Cd6SSeTe4 (space group Cm) / GGA-PBEsol / mean distance from the Cd site to its first shell of neighbours: 2.774 Å
Pb<sub>3</sub>Cd<sub>2</sub>S<sub>2</sub>Te<sub>3</sub> (space group No. 8), constrained to the Pb<sub>3</sub>Zn<sub>2</sub>S<sub>2</sub>Te<sub>3</sub> lattice / GGA-PBEsol (remark: doubtful: a label or description may not fit the structure that was computed) / mean distance from the Cd site to its first shell of neighbours: 2.773 Å
Y<sub>2</sub>Cd<sub>3</sub>Si<sub>2</sub> (space group No. 12) / r²SCAN / mean distance from the Cd site to its first shell of neighbours: 3.054 Å
KLiCd<sub>3</sub>O<sub>4</sub> (space group No. 8) / HSE (remark: doubtful: the result may have an error that comes from the set-up or the analysis) / mean distance from the Cd site to its first shell of neighbours: 2.211 Å
Au<sub>4</sub>Ag<sub>2</sub>Cd<sub>3</sub> (space group No. 12) / GGA-PBEsol / mean distance from the Cd site to its first shell of neighbours: 2.911 Å
Cd3STe2 (space group P1), on the lattice of Hg3STe2 / GGA-PBEsol (remark: doubtful: the result may have an error that comes from the set-up or the analysis) / mean distance from the Cd site to its first shell of neighbours: 2.736 Å
Ag<sub>4</sub>Cd<sub>2</sub>Sn<sub>2</sub>SOTe<sub>6</sub> (space group No. 8) / r²SCAN / mean distance from the Cd site to its first shell of neighbours: 2.728 Å
CdN<sub>3</sub> (space group No. 14) / r2SCAN+D3(BJ) / mean distance from the Cd site to its first shell of neighbours: 2.357 Å